{"compound": "AlCl adlayer on Al-terminated NiAl(100)", "system": "1.0 nm² cell", "method": "optB88-vdW//rev-vdW-DF2", "remark": "not checked against measurements; at best metastable in rev-vdW-DF2; a forced packing, past saturation", "average E_ads at 12.1 adsorbates/nm², negative for exothermic adsorption [eV]": -1.41}
{"compound": "Si2H6* → SiH3SiH2* + H* on the Si-terminated NbSi2(10-12) surface with 7.8 CH3/nm² preadsorbed", "system": "1.53 nm² cell", "method": "harmonic transition-state theory on r2SCAN+rVV10//rev-vdW-DF2", "remark": "the same calculation in rev-vdW-DF2 missed its lab check on clean surfaces' barriers; the surface itself rearranges; an adsorbed state may be short-lived; it may split as it lands; the layer rearranges into a higher form than its reference, and a lower one may exist; may include a further rebuilding of the surface; only an estimate, as no saddle converged", "base-10 logarithm of the forward reaction rate constant in s⁻¹ at 200 °C": 10.4, "base-10 logarithm of the forward reaction rate constant in s⁻¹ at 300 °C": 10.4, "base-10 logarithm of the forward reaction rate constant in s⁻¹ at 400 °C": 10.4}
{"compound": "aqueous equilibrium [Cu(H2PO4)2(H2O)4] + H2PO4⁻ ⇌ [Cu(H2PO4)3(H2O)2]⁻ + 2 H2O", "system": "ligand, in any protonation state: phosphate", "method": "LC-ωPBE-D3(BJ)/SMD//B3LYP-D4 with no outer waters", "remark": "the same calculation in ωB97M-V/SMD missed its lab check; the method's mean absolute error on like measurements is 10.4 log units", "log10 of the association constant at 25 °C": 7.3}
{"compound": "cubic C", "space_group": "Fd-3m", "system": "Be–Mg complex (Be_{C}–Mg_{C}), charge +1, spin 1/2, about Cs symmetry, nucleus: C with 4 C at 1.53 to 1.55 Å, 2.37 Å from the atom with the most spin, mean of 2 alike", "method": "r2SCAN on HSE06 geometries", "remark": "in a test radical the isotropic part was over 25% off the all-electron value", "isotropic ¹³C hyperfine coupling constant [MHz]": 22.7, "dipolar part of the ¹³C hyperfine interaction, (A∥ − A_iso)/2 [MHz]": 4.41}
{"compound": "4H-SiC", "system": "Mn dopant on a Si site, 4H polytype, quasi-cubic (k) Si site, charge -1, 4 unpaired electrons", "method": "r2SCAN + T-matrix", "remark": "not checked against measurements; the defect's scattering is probably a little low; a charged defect's resonance can depend on the cell's size; leaves out scattering by the defect's spin or reorientation; rough, as its electronic state depends on the k-points; sensitive to a small gap between the defect's levels", "minimum resonant phonon-scattering frequency, sharp or broad, from the phase shifts δ(ω) [THz]": 4.9}
{"compound": "N vacancy near the SiO2/Al0.25Ga0.75N interface, polar faces of Al0.25Ga0.75N", "system": "0.7 Å into the Al0.25Ga0.75N from interface 2, the N face, (000-1), of Al0.25Ga0.75N against SiO2, at a site bonded to 1 Al + 2 Ga + 1 Si, Fermi level at the VBM of Al0.25Ga0.75N, against N2 molecules", "method": "r²SCAN", "remark": "one site in one model; the defect moves or rebonds away from this site; includes a wider rearrangement of the stack; its rebonding leaves an atom further out short of a bond; not checked against measurements", "E_f (q = +2) [eV]": 0.36}
{"compound": "amorphous Ga-Zn-O with Ga:Zn = 2:1", "system": "O atom (bonded to 1 Ga and 2 Zn; 3.36 Å from the defect) at interstitial H (charge -1; as H on metal; nearest metals Ga at 1.6 Å, Ga at 2.7 Å, Zn at 2.8 Å, Zn at 3.0 Å and Ga at 3.0 Å)", "method": "HSE06 on r2SCAN geometries", "remark": "such values missed their lab check; a learned potential made the glass; usually not the lowest form at this charge; includes a lasting rearrangement of the glass", "¹⁷O quadrupole coupling constant (C_Q) [MHz]": 5.33}
{"compound": "gaseous CoFCl(tmeda)", "system": "name: chlorofluoro(tetramethylethylenediamine)cobalt", "method": "G0W0@ωB97X-D3(BJ)//ωB97X-D3(BJ)", "remark": "not checked against measurements", "ionisation energy of occupied level 25, counted from the highest, degenerate levels grouped [eV]": 13.6, "ionisation energy of occupied level 26, counted from the highest, degenerate levels grouped [eV]": 13.8, "ionisation energy of occupied level 27, counted from the highest, degenerate levels grouped [eV]": 13.9, "ionisation energy of occupied level 28, counted from the highest, degenerate levels grouped [eV]": 13.9, "ionisation energy of occupied level 29, counted from the highest, degenerate levels grouped [eV]": 14.3, "ionisation energy of occupied level 30, counted from the highest, degenerate levels grouped [eV]": 14.3}
{"compound": "[TiO(C3H4O3)(OH)2]²⁻ anion in water", "system": "distorted trigonal bipyramidal, singlet, ligand bound by 1 alcohol O and 1 carboxyl O; ligand, in any protonation state: L-lactate", "method": "B3LYP-D4/C-PCM with no outer waters", "r(O–H) for the most positive H [Å]": 0.968, "ZPVE [kJ/mol]": 261.3, "number of atoms coordinated to Ti": 5}
{"compound": "thermal ALD Ru from Ru(dmpd)2 with successive O3 and H2 exposures on Ru(10-15)", "system": "doses: 10 Pa for 2 s then 100 Pa for 10 s then 100 Pa for 10 s, with 5 s purges, dmpd: 2,4-dimethylpentadienyl", "method": "a mean-field microkinetic model on optB88-vdW//rev-vdW-DF2 (worse than guessing on published processes)", "remark": "this model missed its lab check; every site acts as a step edge in the model; the precursor already loosens a ligand as it lands; the model has no sink for the precursor's carbon, so any that stays limits growth; no growth of Ru; that may be false, as this functional puts deposition too far uphill; not yet steady; a gap in growth may be false, as a full layer can jam in the model", "net GPC (Ru, 100 °C) [atoms/nm²]": 0.0074}
{"compound": "B4 ZnO", "system": "Si–vacancy complex (Si_{Zn}–V_{O}), net spin 1 μB at charge +3 and 0 μB at charge +2", "method": "HISS", "remark": "one charge is never the lowest (negative U); the pair isn't bound at some charges; such barriers missed their lab check, and real ones can be far lower", "Marcus-theory energy barrier to electron capture, initial charge +3 [eV]": 0.04, "classical activation energy for hole capture at charge +2, from the CC diagram [eV]": 0.10, "Marcus hole-capture barrier, q = +2 [eV]": 0.11}
{"compound": "α-cristobalite SiO2(101) with 4.9 single silanols per nm²", "system": "band of the O-C stretch of CH3 bonded to O (mixed with the Hf-O stretch of O bonded to C and Hf; the higher in wavenumber of 2 such; one mode per cell) at the reacting site after the step O-Hf(OMe)3* + H2S → O-Hf(OMe)2(SH)* + MeOH (earlier: Hf(OMe)4 monomer binds at O-H and loses OMe as MeOH), 1.6 nm² cell", "method": "r2SCAN+rVV10", "remark": "the product may have lower forms", "mean bond distance of the stretching bonds [Å]": 1.397, "interatomic force constant along the bond axis, from the Cartesian Hessian [eV/Å²]": 23.0, "contribution of the assigned motion to the band [%]": 76}
{"compound": "third transition state in the aqueous cleavage of the Ti-N bond of Ti(OH)3-NHTi(OH)3 (a cluster model of the oxidised surface of a nitride of Ti) by oxalic acid", "system": "3 further explicit waters, etchant at 1 mol/L, a path on which the metal first binds the new group; at this point: Ti-N breaks", "method": "B3LYP-D4/C-PCM", "interatomic distance r(Ti-N) for the bond to the departing group [Å]": 3.069, "magnitude of the imaginary vibrational frequency [cm⁻¹]": 38}
{"compound": "monoclinic HfO2", "space_group": "P21/c", "system": "Ba–F complex (Ba_{Hf}–F_{O}), on the O site with 3 Hf neighbours at a mean 2.08 Å, net spin 1 μB at charge +2 and 0 μB at charge +1", "method": "HISS", "remark": "such barriers missed their lab check, and real ones can be far lower", "classical thermal barrier for electron capture from the 1D configuration-coordinate model, starting charge state +2 [eV]": 2.40}
{"compound": "wurtzite GaN", "system": "F–Zn complex (F_{N}–Zn_{Ga}), charge 0, spin 1/2, about C1 symmetry, nucleus: N with 4 Ga at 1.93 to 1.95 Å, 1.95 Å from the atom with the most spin", "method": "r2SCAN on HSE06 geometries", "remark": "this charge is never the stable one", "¹⁴N nuclear quadrupole coupling constant [MHz]": 0.14, "spin density integrated over the atom's Voronoi cell [electrons]": 0.077}
{"compound": "surface reaction SiH(CH3)3(ads) → SiH(CH3)2(ads) + CH3(ads) on (CH3)3CN-covered Mo(110) (2.9 (CH3)3CN per nm²)", "system": "1.75 nm² cell", "method": "optB88-vdW//rev-vdW-DF2", "remark": "the same calculation in rev-vdW-DF2 missed its lab check on clean surfaces' barriers; only an estimate, as no saddle converged; the clean surface's cell may differ in width", "ΔE_a,app (covered − clean), with gas-phase reference states [eV]": 0.22}
{"compound": "orthorhombic nickel silicide Ni2Si", "space_group": "Pnma", "system": "Pd diffusion via vacancies, on Ni's site, paired with a vacancy of Ni, axes b < a < c", "method": "r²SCAN", "remark": "not checked against measurements", "solute–vacancy binding energy (positive = attractive) [eV]": 0.18}
{"compound": "amorphous multicomponent oxide with In, Ga and Zn cations in a mole ratio of 3:1:2", "system": "O atom (bonded to 2 In, 1 Ga and 1 Zn; 2.30 Å from the defect) at interstitial H (charge -1; as a hydroxyl; nearest metals Ga at 2.3 Å, In at 2.6 Å, In at 2.8 Å, In at 2.8 Å and Ga at 3.0 Å)", "method": "LAK on r2SCAN geometries", "remark": "such values missed their lab check; a learned potential made the glass; it may ionize in a larger cell; metals trap two of the electrons, and in HSE06 such forms are almost never as stable as charge +1", "¹⁷O quadrupole coupling constant (C_Q) [MHz]": 2.41}
{"compound": "hexagonal La2O3", "space_group": "P-3m1", "system": "C dopant on a La site, net spin 2 μB at charge -3 and 1 μB at charge -4", "method": "HSE06 + one-dimensional multiphonon theory", "remark": "the same atoms are lower as another defect; such values missed their lab check badly, and real capture can be far faster", "σ_n (direct multiphonon, 300 K, q = -3) [cm²]": 6.8e-19, "σ_n (direct multiphonon, 150 K, q = -3) [cm²]": 7.3e-20, "σ_n (direct multiphonon, 450 K, q = -3) [cm²]": 1.7e-18, "direct multiphonon rate coefficient for electron capture at T = 300 K into the defect with initial charge q = -3 [cm³/s]": 7.8e-12, "E_σ for electron capture near 300 K, initial charge state q = -3 [eV]": 0.07}
{"compound": "amorphous multicomponent oxide with In, Ga and Zn cations in a mole ratio of 1:3:6", "system": "Zn atom (neighbours O at 1.85, 1.90 and 1.92 Å; nearest metal Zn at 3.07 Å; 2.31 Å from the defect) at an O vacancy (charge +2; the missing O was bonded to 1 Ga and 3 Zn; nearest metals Zn at 2.3 Å, Zn at 2.5 Å, Zn at 2.6 Å, Ga at 2.8 Å and Zn at 3.2 Å)", "method": "LAK on r2SCAN geometries", "remark": "such values missed their lab check; a learned potential made the glass; includes a lasting rearrangement of the glass", "zinc-67 quadrupolar coupling C_Q [MHz]": 56.0, "electric-field-gradient (EFG) asymmetry η": 0.11}
{"compound": "clean InN(11-20)", "system": "reaction GaH(g) → GaH* (adsorption of a growth species), 1.40 nm² cell", "method": "rev-vdW-DF2//r2SCAN+rVV10", "remark": "not checked against measurements", "energy of adsorption (negative when energetically favourable) [eV]": -2.51}
{"compound": "bixbyite Y2O3", "system": "N–Si complex (N_{O}–Si_{Y}), charge -1, spin 1/2, on the Y site with 6 O at a mean 2.28 Å, about C1 symmetry, nucleus: O with 4 Y at 2.22 to 2.38 Å, 2.38 Å from the atom with the most spin", "method": "r2SCAN on HSE06 geometries", "remark": "this charge is never the stable one; in a test radical the isotropic part was over 25% off the all-electron value", "isotropic hyperfine parameter a for ¹⁷O [MHz]": -19.2, "electron–nuclear dipolar coupling constant T for ¹⁷O (A∥ = A_iso + 2T) [MHz]": -3.45}
{"compound": "β-Si3N4", "space_group": "P63/m", "system": "Ti on Si's site next to a vacancy of N, on the N site with 3 Si neighbours at a mean 1.74 Å, net spin 0 μB at charge -1 and 1 μB at charge -2, in a metastable form at charge -1", "method": "r²SCAN", "ΔQ (-1/-2) [amu^½ Å]": 0.96, "maximum displacement of any atom between the q = -1 and q = -2 geometries [Å]": 0.09}
{"compound": "amorphous In-Ga-Zn oxide (In:Ga:Zn = 2:1:3)", "system": "O atom (bonded to 1 In and 2 Ga; 3.84 Å from the defect) at an O vacancy (charge 0; the missing O was bonded to 3 In and 1 Zn; nearest metals In at 2.2 Å, In at 2.3 Å, Zn at 2.4 Å, Zn at 3.2 Å and Zn at 3.2 Å)", "method": "r²SCAN", "remark": "not checked against measurements; a learned potential made the glass; it may ionize in a larger cell; includes a lasting rearrangement of the glass; with the core hole its sign may differ", "initial-state O 1s core-level binding energy shift relative to the O average in the defect-free film [eV]": 0.25, "initial-state O 1s core-level binding energy shift relative to the same atom in the defect-free structure [eV]": 0.15}
{"compound": "adsorbate-free anatase TiO2(101)", "system": "ordered monolayer of the carboxylic acid C13H23F3O2 (R-COOH → RCOO* + H*, R = 12,12,12-trifluorododecyl, H* on a surface anion)", "method": "optB88-vdW on rev-vdW-DF2 geometries", "remark": "not checked against measurements; a small difference, which magnifies errors", "differential reaction energy per molecule from 2.58 to 3.45 molecules/nm² (negative = favorable) [eV]": -2.8}
{"compound": "diffusion of the pair of substitutional Cl and a vacancy on Al sites along the Σ5 (310)[001] symmetric tilt grain boundary in CsCl-type IrAl", "method": "r²SCAN", "remark": "not checked against measurements", "migration energy along [001] [eV]": 2.12, "migration energy along [1-30] [eV]": 5.68, "minimum migration barrier over directions, relative to the bulk value [eV]": -0.35, "migration barrier in the easiest direction minus the bulk's, plus the segregation energy [eV]": -2.66}
{"compound": "Ca,Nb:HfO2, orthorhombic Pbcn, 6.25% Ca + 12.5% Nb on cation sites", "system": "stress-free, one quasi-random Hf26Nb4Ca2O64 cell", "method": "r2SCAN+rVV10", "remark": "not checked against measurements", "smallest pseudocubic lattice constant [Å]": 4.941, "middle pseudocubic lattice parameter [Å]": 5.171, "max(a_pc, b_pc, c_pc) [Å]": 5.625}
{"compound": "zinc blende InP", "system": "B–H complex (B_{In}–H_{i}), charge 0, spin 1/2, about C3v symmetry, nucleus: In with 4 P at 2.55 to 2.58 Å, 6.67 Å from the atom with the most spin, mean of 3 alike", "method": "DD-PBE0 on HSE06 geometries", "remark": "this charge is never the stable one", "spin density integrated over the atom's Voronoi cell [electrons]": 0.009}
{"compound": "alpha-quartz GeO2", "space_group": "P3121", "system": "B dopant on a Ge site, charge -1, C2 symmetry, local vibrational mode: the 2nd highest of 4, in a phonon gap", "method": "HSE06 at r2SCAN's lattice", "remark": "its lab check passed, but had no case like this", "harm. freq. [cm⁻¹]": 804}
{"compound": "zinc blende ZnS", "system": "Sb dopant on a Zn site", "method": "r2SCAN with HSE06 band edges", "remark": "such peaks were too low in GaN", "PL band maximum ħω_max for radiative capture of a VBM hole in charge state 0 [eV]": 1.60}
{"compound": "diamond cubic Si", "space_group": "Fd-3m", "system": "S–Zn complex (S_{Si}–Zn_{Si}), net spin 1 μB at charge +1 and 0 μB at charge 0", "method": "HSE", "remark": "from an extrapolated curve; such values missed their lab check", "energy released on relaxing charge state +1 from the equilibrium geometry of charge state 0 to its own [eV]": 0.12, "S_HR in charge state +1, from the geometry of charge state 0": 5.0}
{"compound": "α-SnO", "space_group": "P4/nmm", "system": "O vacancy, net spin 1 μB at charge +1 and 0 μB at charge 0", "method": "r²SCAN", "remark": "one charge is never the lowest (negative U); the carrier changes its orbital on the way; such barriers missed their lab check, and real ones can be far lower", "classical thermal barrier for electron capture from the 1D configuration-coordinate model, starting charge state +1 [eV]": 0.00}